Task: estimate the r²SCAN+U+rVV10 result for tetragonal K<sub>2</sub>ScMo<sub>2</sub>O<sub>8</sub>F (space group P4<sub>2</sub>/m).
Answer: enthalpy of formation -2.5 eV atom⁻¹

Q: What does DFT-r2SCAN give for tetragonal Sc<sub>5</sub>Ta<sub>2</sub>N<sub>5</sub> (space group I4/mmm)?
A: The enthalpy of formation is -1.7 eV atom⁻¹.

Q: What does DFT-r2SCAN give for monoclinic K<sub>3</sub>Cu<sub>3</sub>W<sub>2</sub>S<sub>7</sub> (space group P2<sub>1</sub>)?
A: The enthalpy of formation is -0.9 eV atom⁻¹.

Q: What does rev-vdW-DF2 give for rhombohedral SbAsTe<sub>3</sub> (space group R3m)?
A: The enthalpy of formation is -0.1 eV atom⁻¹.

Q: What does DFT-r2SCAN give for triclinic NdTbGaAlO<sub>6</sub> (space group P-1)?
A: The enthalpy of formation is -3.3 eV atom⁻¹.

Task: estimate the r²SCAN+rVV10 result for monoclinic Al<sub>4</sub>(P<sub>2</sub>S<sub>6</sub>)<sub>3</sub> (space group C2).
Answer: enthalpy of formation -0.6 eV atom⁻¹

Q: What does r²SCAN+rVV10 give for monoclinic In<sub>5</sub>Se (space group C2/m)?
A: The enthalpy of formation is -0.2 eV atom⁻¹.

Task: estimate the DFT-r2SCAN result for tetragonal Pb<sub>19</sub>SnO<sub>20</sub> (space group P4).
Answer: enthalpy of formation -1.2 eV atom⁻¹